Simulation summary

crystal  symmetry  method  heat of formation [eV per atom]  lab value
PdCoGe2  P2_1  MACE-MPA-0 (machine-learned potential)  -0.23  -
B3 aluminum arsenide  -  PET-MAD-S 1.6 (machine-learned potential)  -0.61  formation enthalpy -116.3 kJ/mol (cubic, 298 K)